Simulation summary

Calculations on Cr³⁺-doped Rb₂NaAlF₆ with our DFT code and PySCF (periodic CASCI) yield a ²E energy above the ground state of 1.953 eV, a ⁴T_2g ← ⁴A_2g absorption maximum of 1.858 eV and an energy of the emitted photon of 1.462 eV.

With our DFT code and PySCF (periodic CASCI), we obtain for Rb2LiGaF6:Cr³⁺ a ²E energy above the ground state of 1.939 eV, a Stokes shift of the ⁴T_2 state of 0.437 eV and an energy of the emitted photon of 1.371 eV.

With embedded-cluster CASCI(3,5) on r2SCAN orbitals, we obtain for Cr³⁺-doped K₂LiAlF₆ at 4 GPa a ²E energy above the ground state of 1.949 eV, a ⁴T_2g ← ⁴A_2g absorption maximum of 1.913 eV, a Stokes shift of the ⁴T_2 state of 0.331 eV and an energy of the emitted photon of 1.582 eV.